Calculated properties

| Formula | Space group | Functional | Remark | Result | experimental value |
|---|---|---|---|---|---|
| rock-salt iron monoxide | - | DFT-PBE | doubtful | density of states within about 0.2 eV of the Fermi level 0.680 states/eV per atom; spin polarisation near the Fermi level -99.42 %; shear modulus (Hill average) 44.59 GPa; Young's modulus (Hill average) 124.0 GPa; elastic constant C11 272.2 GPa; elastic constant C12 146.6 GPa | shear modulus = 46.8 GPa (cubic, single crystal, isotropic average, zero-pressure intercept of linear fit below 4.7 GPa, GHz ultrasonic interferometry), C11 = 217 GPa (wüstite, single crystal), C12 = 121 GPa (rock salt, 298 K, nonstoichiometric Fe(1-x)O) |
| rhombohedral Mn2CoCuSb2 | R3m | DFT-PBE | - | density of states within about 0.2 eV of the Fermi level 0.286 states/eV per atom; spin polarisation near the Fermi level 96.12 %; largest spin moment on one atom 3.641 μB | - |